Calculated properties

Formula & Symmetry & System & Method & Remark & Result & expt. \\
\hline
TiWN2 & P-6m2, no. 187 & biaxially strained by -1% in the (0001) plane & DFT-PBE & - & average band velocity magnitude at E_F 2.228 10⁵ m/s; strain energy per atom 4.354 meV/atom; mean in-plane stress σ_∥ (positive = tensile) -7.448 GPa & - \\
B2 IrAl & Pm-3m, no. 221 & under an applied pressure of 4 GPa & vdW-DF-C09 & - & average band velocity magnitude at E_F 4.576 10⁵ m/s & - \\
HfN & P63/mmc & +2.4% uniaxial strain along [0001] & DFT-PBE & doubtful & average band velocity magnitude at E_F 5.060 10⁵ m/s & - \\
GePbCSn & P3m1, no. 156 & - & DFT-PBE & - & average band velocity magnitude at E_F 3.764 10⁵ m/s & - \\
LiAlTe2 & Amm2, no. 38 & - & PBE+D3 & - & average band velocity magnitude at E_F 6.132 10⁵ m/s & - \\
SbTe & P6_3/mmc, no. 194 & - & AM05 & - & average band velocity magnitude at E_F 5.116 10⁵ m/s & - \\
GaAlNAs & R3m, no. 160 & - & DFT-PBEsol & doubtful & average band velocity magnitude at E_F 5.758 10⁵ m/s & - \\
Ag & - & - & DFT (r2SCAN) & - & average band velocity magnitude at E_F 14.66 10⁵ m/s; Hill-averaged shear modulus G_H 30.43 GPa; VRH Young's modulus 83.28 GPa; C11 126.7 GPa; C12 94.47 GPa; C44 46.49 GPa & shear modulus 28 GPa (single crystal), Young's modulus 82.7 GPa (fcc), C11 124 GPa (A1, single crystal, 298 K, adiabatic), C12 93.4 GPa (single crystal, 293 K), C44 46 GPa (cubic, single crystal, 298 K) \\